First-principles data

* ScYN2 (R-3m, no. 166): r2SCAN+rVV10 shear modulus 143 GPa, modulus of elasticity 343 GPa
* Hg3W8Se16 (P-3m1): r2SCAN+rVV10 shear modulus 25 GPa, modulus of elasticity 63 GPa
* Ga2NiYCaSi (I-4m2, no. 119): DFT (r2SCAN) shear modulus 48 GPa, modulus of elasticity 119 GPa
* TiSrSiO5 (C2/c, no. 15): DFT (r2SCAN) shear modulus 60.6 GPa, modulus of elasticity 159 GPa
* Al9Ac2 (Cmcm, no. 63): DFT (r2SCAN) shear modulus 35 GPa, modulus of elasticity 89 GPa
* Re2O7 (P212121): DFT (r2SCAN) shear modulus 16 GPa, modulus of elasticity 37 GPa
* AlNi2NaO6 (P2/m, no. 10): r2SCAN+U+rVV10 shear modulus 40 GPa, modulus of elasticity 101 GPa
* CoPt (C2/m): DFT (r2SCAN) shear modulus 90 GPa, modulus of elasticity 239 GPa; vs observed: CoPt (phase not stated): Young's modulus 196.13 GPa (tempered after quenching, partly ordered)
* Na2InGaSe4 (P2/m): DFT (r2SCAN) shear modulus 21 GPa, modulus of elasticity 52 GPa
* Au3CuTi4 (P4mm, no. 99): DFT (r2SCAN) shear modulus 67 GPa, modulus of elasticity 176 GPa
* Hf6BaRbN9 (Imm2, no. 44): DFT (r2SCAN) shear modulus 67 GPa, modulus of elasticity 176 GPa
* Ir3KO6 (Cmcm, no. 63): DFT (r2SCAN) shear modulus 29 GPa, modulus of elasticity 76 GPa